First-principles data

NiCu5In2 (space group P4/mmm) by r2SCAN -> plasma frequency 7.66 eV, root-mean-square Fermi velocity 9.27 ×10⁵ m/s, resistivity–mean free path product (ρλ) 8.04 ×10⁻¹⁶ Ω m², lowest plasma frequency ωp 7.30 eV, highest plasma frequency ωp in any direction 7.83 eV, product of resistivity and electron mean free path along the most favourable axis 7.73 ×10⁻¹⁶ Ω m²